Simulation summary

## NaCo2(SeO4)2(OH)·H2O (Cm)
r2SCAN+U results
formation energy: -1.20 eV atom⁻¹

## γ-Ni, spin polarization neglected
r²SCAN results
formation energy: 0.12 eV atom⁻¹

## La4HfN5 (C2/m)
r²SCAN results
formation energy: -1.60 eV atom⁻¹

## Y3AsO7 (Cmcm), no spin
r²SCAN results
formation energy: -3.16 eV atom⁻¹